crystal  case  functional  remark  result
amorphous mixed oxide of indium, gallium and zinc in the atomic proportions 4:2:3  O atom (bonded to 2 In and 1 Ga at 1.83 to 2.14 Å), defect-free, quenched sample 4  LAK on r2SCAN geometries  such values missed their lab check; a learned potential made the glass  ¹⁷O NMR quadrupolar coupling parameter C_Q 4.58 MHz
amorphous ternary oxide containing gallium and zinc in a mole ratio of 1 to 1  O atom (bonded to 1 Ga and 3 Zn at 1.92 to 2.05 Å), defect-free, quenched sample 1  r2SCAN with semicore states  such values missed their lab check; a learned potential made the glass  ¹⁷O NMR quadrupolar coupling parameter C_Q 1.94 MHz
a-InGaZnO<sub>4</sub> at a low density of 4.75 g/cm³  O atom (bonded to 2 In, 1 Ga and 1 Zn at 1.93 to 2.26 Å), defect-free, quenched sample 7  LAK on r2SCAN geometries  such values missed their lab check; a learned potential made the glass  ¹⁷O NMR quadrupolar coupling parameter C_Q 2.08 MHz
amorphous In-Ga-Zn oxide (In:Ga:Zn = 5:1:6)  O atom (bonded to 2 In and 2 Zn; 2.14 Å from the defect) at interstitial H (charge +1; as a hydroxyl; nearest metals Zn at 2.3 Å, In at 2.4 Å, In at 2.5 Å, Zn at 2.6 Å and In at 3.0 Å)  r2SCAN  such values missed their lab check; a learned potential made the glass  ¹⁷O NMR quadrupolar coupling parameter C_Q 2.48 MHz; quadrupolar asymmetry 0.82
amorphous ternary oxide containing gallium and zinc in a mole ratio of 1 to 2  O atom (bonded to 2 Ga and 2 Zn; 3.03 Å from the defect) at an O vacancy (charge 0; the missing O was bonded to 2 Ga and 1 Zn; nearest metals Ga at 1.5 Å, Ga at 1.6 Å, Zn at 2.0 Å, Zn at 2.7 Å and Zn at 3.6 Å)  LAK on r2SCAN geometries  such values missed their lab check; a learned potential made the glass; the sign means little, as η is near 1  ¹⁷O NMR quadrupolar coupling parameter C_Q 2.56 MHz
amorphous mixed oxide of indium, gallium and zinc in the atomic proportions 1:1:4  O atom (bonded to 2 In and 1 Zn at 1.93 to 2.12 Å), defect-free, quenched sample 1  LAK on r2SCAN geometries  such values missed their lab check; a learned potential made the glass  ¹⁷O NMR quadrupolar coupling parameter C_Q 4.15 MHz
amorphous mixed oxide of indium, gallium and zinc in the atomic proportions 5:1:3  O atom (bonded to 3 In at 2.10 to 2.19 Å), defect-free, quenched sample 2  r2SCAN  such values missed their lab check; a learned potential made the glass  ¹⁷O NMR quadrupolar coupling parameter C_Q 3.04 MHz; quadrupolar asymmetry 0.77
amorphous ternary oxide containing indium and gallium in a mole ratio of 1 to 1  O atom (bonded to 1 In and 2 Ga; to 2 In and 2 Ga without the defect; 3.35 Å from the defect) at interstitial H (charge +1; as a hydroxyl; nearest metals In at 2.7 Å, In at 2.7 Å, Ga at 2.8 Å, In at 2.8 Å and In at 2.9 Å)  HSE06 on r2SCAN geometries  such values missed their lab check; a learned potential made the glass; includes a lasting rearrangement of the glass  ¹⁷O NMR quadrupolar coupling parameter C_Q 4.31 MHz